crystal  system  functional  remark  result
loss of a C atom from CCO* to the Ru(10-11) surface, leaving CO* + C*  -  optB88-vdW//rev-vdW-DF2  not checked against measurements  ΔE of reaction with adsorbates at infinite separation -0.84 eV
amorphous HfO2 with 6.7 OH per 100 Å² of surface  reaction [C5H7O2]* + Hf(MeCp)2Me(OMe) → Me* + [C5H7O2]Hf(MeCp)2(OMe)* (Hf(MeCp)2Me(OMe) = methoxo(methyl)bis(methylcyclopentadienyl)hafnium) at a full inhibitor layer of acetylacetone (enol) (bound by Hacac + OH* → C5H7O2* + H2O; 3.3 per nm²), 1.19 nm² cell  HSE06-D3(BJ)//r²SCAN+rVV10  not checked against measurements; a product has no bond to the surface, and might desorb; one patch of a glass that a learned potential made  energy change of reaction from isolated reactants to adsorbed products -0.01 eV
adsorbed NH2 + adsorbed O → adsorbed NH + adsorbed OH on Si-terminated TaSi2(10-12)  -  optB88-vdW//rev-vdW-DF2  not checked against measurements; the surface itself rearranges  ΔE of reaction with adsorbates at infinite separation 0.51 eV
Cl-terminated Si(100)-(2×1), one Cl per dimer atom  etch step (*Ge)SiCl3 → *GeCl + SiCl2(g) (SiCl2 leaving; once the site has reacted with 2 Cl2; Ge in place of three of the site's Si neighbours), 1.18 nm² cell  HSE06-D3(BJ)//r²SCAN+rVV10  r2SCAN+rVV10 missed its lab check on desorption; includes the strain of a crowded layer  overall reaction energy to the desorbed products 1.38 eV
reaction Ti(C6H6)* → Ti(cyclo[CCHCHCHCHCH])* + H* on Al-terminated γ-TiAl(110)  -  r²SCAN+rVV10//rev-vdW-DF2  this method puts whole depositions too far uphill; the energy of spin polarization is rev-vdW-DF2's; the slab's lower magnetic state isn't used  ΔE of reaction with adsorbates at infinite separation 0.37 eV
amorphous WO3 with 4.1 OH/nm² (model of the native oxide on W)  reaction MoCl5 → MoCl4* + Cl* at a full inhibitor layer of (dimethylamino)trimethylsilane (bound by SiMe3(NMe2) + H* → SiC3H9* + C2H7N; 2.7 per nm²), 1.46 nm² cell  rev-vdW-DF2//r²SCAN+rVV10  not checked against measurements; a surface atom is drawn up, over an unknown barrier; one patch of a glass that a learned potential made  energy change of reaction from isolated reactants to adsorbed products -0.14 eV
BBB* → B2* + B* on Mo(321)  -  optB88-vdW//rev-vdW-DF2  not checked against measurements  ΔE of reaction with adsorbates at infinite separation 0.60 eV
amorphous TiO2 with 4.1 OH per 100 Å² of surface  reaction C4H9S* + H* → BuSH at a full inhibitor layer of butanethiol (bound by BuSH + OH* → C4H9S* + H2O; 2.7 per nm²), 1.46 nm² cell  rev-vdW-DF2//r²SCAN+rVV10  r2SCAN+rVV10 missed its lab check on layers' densities and losses; one patch of a glass that a learned potential made; the reference surface relaxed to a lower form  heat of reaction at the DFT energy level (ΔE), to adsorbed products -0.31 eV; energy of reaction to the separated products 0.59 eV; E_des of the gaseous product 0.90 eV
CF3C(O)CC(O)CF(O)O* → CF3C(O)CC(O)CFO* + O* on Cu(111)  -  r²SCAN+rVV10//rev-vdW-DF2  not checked against measurements  ΔE of reaction with adsorbates at infinite separation -0.13 eV
the reaction Ni(EtCp)2* → Ni(EtCp)* + (EtCp)* on Ni/Si-terminated NiSi(111)  -  RPBE//rev-vdW-DF2  this method puts whole depositions too far uphill  ΔE of reaction with adsorbates at infinite separation -2.06 eV
otherwise H-covered Si(001)-2×1  reaction BH3(g) → BH2* + H* (dissociative adsorption; BH2 goes to the Ge atom and H to the Si atom) at the two atoms of one dimer (bare Si and bare Ge), 2.36 nm² cell  rev-vdW-DF2//r²SCAN+rVV10  not checked against measurements; other bonds change too  E_rxn (product vs. separated reactants) -1.98 eV
reaction N2H4* + F* → NH2NH* + HF* on the W(110) surface  -  optB88-vdW//rev-vdW-DF2  not checked against measurements  ΔE of reaction with adsorbates at infinite separation 0.34 eV
a-SiC:H (42 at.% H, Si40C44H60)  reaction Si-Si + H2O → Si-OH + H-Si of one molecule with one Si-Si bond, lowest found in a search over such bonds  r²SCAN+rVV10  this method missed its lab check on reaction energies; the glass is a bond-switching model  net reaction energy E_rxn (reference: molecule in vacuum and empty glass matrix, negative values favorable) -1.60 eV
fluorinated bixbyite Y2O3(111), with 3.1 bridging F per nm²  etch step HCl(g) → Cl (on 3 Y) + H (on 1 O) (HCl splitting its H-Cl bond, starting over Y and O), 1.94 nm² cell  HSE06-D3(BJ)//r²SCAN+rVV10  not checked against measurements  energy of reaction (infinitely separated reactants to product) -2.79 eV
the reaction CHC* → C2* + H* on Ir(111)  -  RPBE//rev-vdW-DF2  not checked against measurements  ΔE of reaction with adsorbates at infinite separation 0.76 eV
decomposition of adsorbed SiHF3 to adsorbed SiHF2 and adsorbed F on the silicon-terminated (10-11) face of hexagonal MoSi2  -  r²SCAN+rVV10//rev-vdW-DF2  not checked against measurements; the surface itself rearranges; a pose with a barely broken bond is lower  ΔE of reaction with adsorbates at infinite separation -0.24 eV
methylated amorphous SiO2 with 2.8 × 10¹⁴ Si-CH3/cm² and 1.4 × 10¹⁴ OH/cm² (SiOCH model)  reaction [C2H3O2]* + Ru(dmpd)2 → dmpd* + [C2H3O2]Ru(dmpd) (Ru(dmpd)2 = bis(2,4-dimethylpentadienyl)ruthenium) at a full inhibitor layer of acetic acid (bound by AcOH + OH* → C2H3O2* + H2O; 0.7 per nm²), 1.45 nm² cell  r²SCAN+rVV10  not checked against measurements; one patch of a glass that a learned potential made; the by-product is still bonded; the slab may have a lower form  E(intermediate with bound byproduct) − E(separated reactants) 1.07 eV
reaction TiCpCl* → TiCl* + (Cp)* on Si-terminated C54-TiSi2(111) precovered with 8.8 Si per nm²  1.36 nm² cell  r²SCAN+rVV10//rev-vdW-DF2  this method puts whole depositions too far uphill  ΔE of reaction with adsorbates at infinite separation 0.71 eV
decomposition of chemisorbed or physisorbed NH2CH2CH2NH to surface-bound NH2CH2CH2N and H on Al/Ni-terminated NiAl(110)  -  RPBE//rev-vdW-DF2  not checked against measurements  ΔE of reaction with adsorbates at infinite separation -0.07 eV
reaction Co(iPr-amd)* → Co(CH3CH(CH2)NC(CH3)NCH(CH3)CH3)* + H* on Al/Co-terminated CoAl(110)  iPr-amd: N,N'-diisopropylacetamidinate  rev-vdW-DF2  this method puts whole depositions too far uphill; the program warned about an electronic state  ΔE of reaction with adsorbates at infinite separation -0.32 eV
c-[CCH(O)CH2CH2CCHCH2CH]* + O* → c-[CCH(O)CH2CH2CCHCHCH]* + OH* on Rh(111)  -  optB88-vdW//rev-vdW-DF2  not checked against measurements  ΔE of reaction with adsorbates at infinite separation -0.31 eV
the reaction CH3CH(CH2)NCHCNC(CH2)CH3* → CH3C(CH2)NCCHN* + CH3CHCH2* on Ni-terminated δ-Ni2Si(100) (axes b < a < c)  -  optB88-vdW//rev-vdW-DF2  not checked against measurements  ΔE of reaction with adsorbates at infinite separation -0.46 eV
surface step RhCl(PF3)2* + Al(CH3)2* → Al(CH3)2Cl* + Rh(PF3)2* on the Al/Rh-terminated (110) face of RhAl  -  rev-vdW-DF2  this method puts whole depositions too far uphill  ΔE of reaction with adsorbates at infinite separation -0.94 eV
CoH(PF3)3* → CoH(PF3)2* + PF3* on Co/Si-terminated CoSi(100)  -  RPBE//rev-vdW-DF2  this method puts whole depositions too far uphill  ΔE of reaction with adsorbates at infinite separation -1.31 eV